Task: estimate the LDA result for Zr₂VCrGe₂ (Immm) (remark: doubtful: it includes the strain energy of another functional's geometry).
Answer: mixing energy relative to ZrVGe and ZrCrGe in the I4/mmm structure 34.68 meV/atom

Task: estimate the SG4 result for VMoN (P4/nmm).
Answer: formation enthalpy -0.7 eV/atom

Task: estimate the PBEsol result for BaB2GeO6 (R-3) (-0.75% uniaxial strain along [0001]).
Answer: theoretical min. direct gap 4.535 eV

Q: What does HSE06+D3(BJ) give for SbI₃Br₂Cl₆ (P-1) (at 4.5 GPa)?
A: The volume is 26 Å³ per atom.

Task: estimate the RPA@r2SCAN result for IrCu₂Al (F-43m).
Answer: formation enthalpy -0.3 eV/atom

Task: estimate the rVV10 result for HfTi₂Te₆ (P-31m).
Answer: volume 29 Å³ per atom

Q: What does BEEF-vdW give for TaHfMo₂P₄ (Amm2)?
A: The electronic density of states near the Fermi level (within about 0.2 eV) is 0.318 states/eV per atom.

Task: estimate the r2SCAN result for AgPt₅ (P4/mmm) (on the lattice of AgAl5).
Answer: intrinsic resistivity at 300 K 19 μΩ·cm

In the lab, Ca2SnO4 (Pbam) shows a band gap of 5.05 eV.
Task: estimate the DD-RSH-CAM result for Ca₂SnO₄ (Pbam).
Answer: theoretical min. direct gap 6.145 eV

Task: estimate the r2SCAN result for PbNb2O6 (C2/m) (remark: without LO-TO splitting).
Answer: highest phonon wavenumber at q = 0 (without LO–TO splitting) 834 cm^-1

Q: What does GFN1-xTB (tight binding) give for Nb7Au (P4/mmm) (remark: without LO-TO splitting)?
A: The highest phonon wavenumber at q = 0 (without LO–TO splitting) is 195 cm^-1.

Q: What does r2SCAN give for LaInF₆ (Fm-3m) (+1% biaxial strain in the (001) plane)?
A: The strain-induced change in total energy is 2.657 meV/atom and the mean in-plane normal stress in the tension-positive convention is 1.934 GPa.

Q: What does r2SCAN give for La4Au3Li (P4/mmm)?
A: The formation enthalpy is -0.6 eV/atom.

Q: What does PBEsol give for Tl3SO4F (P-43m)?
A: The volume is 19 Å³ per atom.

Task: estimate the HSE06+BSE result for LiN₃ (R-3m).
Answer: binding energy of the lowest zero-momentum exciton 3.369 eV

Q: What does PET-MAD-S 1.6 (machine-learned potential) give for ordered NaLi₂As₀.₅Sb₀.₅ (Pmm2)?
A: The volume is 21 Å³ per atom.

Q: What does PET-OMAD-S (machine-learned potential) give for ordered Hf₀.₂₅Ti₀.₇₅P (Pm-3m)?
A: The GH is 74.76 GPa, the E_VRH is 192.3 GPa, the single-crystal elastic constant C11 is 344.9 GPa, the single-crystal elastic constant C12 is 52.40 GPa, the single-crystal elastic constant C44 is 46.02 GPa and the VRH Poisson's ratio is 0.286.

Task: estimate the LDA result for WMoRhAg (Pmmm).
Answer: electronic density of states near the Fermi level (within about 0.2 eV) 0.903 states/eV per atom and Fermi velocity averaged over the Fermi surface 3.589 10⁵ m/s

Task: estimate the r2SCAN result for ordered Ta₂.₅Nb₀.₅N₅ (Amm2).
Answer: direction-averaged optical dielectric constant 9.851 and orientationally averaged refractive index in the long-wavelength limit 3.139

Task: estimate the PBEsol result for YSO (Cmce).
Answer: polycrystalline shear wave velocity 3.419 km/s and Debye temperature derived from elastic moduli 449.4 K

Task: estimate the r2SCAN result for CaCd₂ZnSe₄ (R3m) (at 1 GPa).
Answer: volume 28 Å³ per atom

Task: estimate the r2SCAN result for Sc₆CuAuIn₄ (I4/mmm).
Answer: volume 21 Å³ per atom

Task: estimate the WC result for GaAl2BN4 (R3m).
Answer: hole effective mass mh* harmonically averaged over directions 0.630 m_0

Task: estimate the HSE06 result for Cs₂Na₂HgSb₂ (R-3m) (on the lattice of Cs2Na2HgAs2).
Answer: average nearest-neighbor distance ⟨dNN⟩ 3.063 Å and mean first-shell distance ⟨R⟩ for the Sb site 2.600 Å